Computed values

ωB97X-D3(BJ) run on gaseous LaCl3(thf)⁻, doublet, anion of: trichloro(tetrahydrofuran)lanthanum finished: La partial atomic charge (Hirshfeld) = 0.20 e, least positive Hirshfeld partial charge among the chlorine atoms = -0.43 e, max. Hirshfeld charge on one Cl atom = -0.40 e, Hirshfeld partial charge on the C4H8O ligand = 0.03 e, Hirshfeld ρ_s(La) = 0.88, Hirshfeld spin on each Cl = 0.01
ωB97X-D3(BJ) run on gaseous La(NMe2)2(OH)⁺, doublet, cation of: bis(dimethylamido)(hydroxo)lanthanum finished: La partial atomic charge (Hirshfeld) = 1.07 e, algebraically smallest sum of Hirshfeld atomic charges over one N(CH₃)₂ ligand = -0.11 e, highest charge on one dimethylamino ligand from Hirshfeld population analysis = 0.33 e, charge on the hydroxy group from Hirshfeld population analysis = -0.28 e, Hirshfeld ρ_s(La) = 0.01, lowest Hirshfeld spin population of any NMe2 ligand = 0.04
ωB97X-D3(BJ) run on gaseous LaCl2(OtBu)⁺, doublet, cation of: (tert-butoxo)dichlorolanthanum finished: La partial atomic charge (Hirshfeld) = 1.11 e, Hirshfeld (stockholder) charge of each Cl atom = -0.24 e, Hirshfeld charge of the tert-butoxy group = 0.38 e, Hirshfeld ρ_s(La) = 0.02, Hirshfeld spin on each Cl = 0.01, net spin population on the t-butoxy moiety from Hirshfeld partitioning = 0.97
ωB97X-D3(BJ) run on gaseous La(OEt)3⁺, doublet, cation of: triethoxolanthanum finished: La partial atomic charge (Hirshfeld) = 1.14 e, least positive Hirshfeld charge on one ethoxo ligand = -0.23 e, most positive Hirshfeld charge on one ethoxo ligand = 0.31 e, Hirshfeld ρ_s(La) = 0.01, lowest Hirshfeld spin population on one ethoxo ligand = 0.01, highest Hirshfeld spin population on one ethoxo ligand = 0.97